Formula, Space group, Case, Method, Remark, Result
Ca3Zn4, Immm, "(010) facet, 4.4 Å film", DFT (PBEsol), -, γ_surf 0.83 J/m2
Ca3STe2, P63/mmc, -, r²SCAN+SOC, -, electron effective mass m* 0.47 mₑ
kusachiite (Bi2CuO4), -, "Pt atom occupying a Cu lattice site, 1 in 4", r2SCAN meta-GGA, not the ground state, M_tot per cell 3 μB; largest on-site spin moment 0.653 μB
BaCu2Al3, P6/mmm, "Ni substituting for Cu, 1 in 12", r2SCAN meta-GGA, -, "lattice parameter a 5.647 Å; unit-cell edge length c 4.150 Å; doped-site bond distance d_avg, averaged over the 6 nearest neighbours 2.585 Å; per-atom volume change ΔV/V_0 -0.387 %"
FeCr2S4, C2/m, "(001) surface, 10.2 Å film", r2SCAN meta-GGA, -, ⟨d_NN⟩ 2.260 Å; z_max − z_min of the slab's atomic positions 9.996 Å; shortest interatomic distance 2.217 Å
BaMgAu, -, "(101)-oriented film, about 12 Å thick (on the ordered crystal's own axes)", DFT (PBEsol), -, lattice parameter a 4.469 Å; b-axis lattice constant 9.733 Å; ⟨d_NN⟩ 2.931 Å; z_max − z_min of the atomic positions 10.76 Å
LaRh3In4, Im-3m, -, HSE06 hybrid DFT, doubtful: it includes the strain energy of another functional's geometry, excess enthalpy over a mechanical mixture of Pm-3m RhIn and Pm-3m LaIn 588.2 meV/atom
LuH2Br, R-3m, -, BEEF-vdW, -, B_0 26 GPa
YCuP, I41md, -, r2SCAN meta-GGA, -, electronic density of states near the Fermi level (within about 0.4 eV) 0.378 states/eV per atom
Hf2Sn, I4/mmm, "(001) facet, 19.2 Å film", rev-vdW-DF2, doubtful: it includes the strain energy of another functional's geometry, γ_surf 2.75 J/m2
ScAuSi, P-6m2, "(11-20) facet, 8.4 Å film", DFT-LDA, -, electronic density of states near the Fermi level (within about 0.2 eV) 0.564 states/eV per atom
Ta3W5, P4/mmm, "(110) facet, 9.0 Å film", HSE06 hybrid DFT, doubtful, electronic density of states near the Fermi level (within about 0.2 eV) 0.502 states/eV per atom
TiV5, Cmmm, -, MACE-MPA-0 (machine-learned potential), -, lowest zone-center optical phonon frequency (negative if imaginary) 110.5 cm^-1
InGa2B2As5, Cm, "neutral missing As atom (site 1 of 5), 30-atom cell", r2SCAN meta-GGA, doubtful, largest on-site spin moment 0.427 μB
Ir2O2F3, C2/c, "(001) facet, 10.8 Å film", HSE06 hybrid DFT, -, calculated E_gap 0.00 eV
ordered Sn0.8Ge0.2Te, I4, -, HSE06 hybrid DFT, -, cell volume per atom 31.4 Å3/atom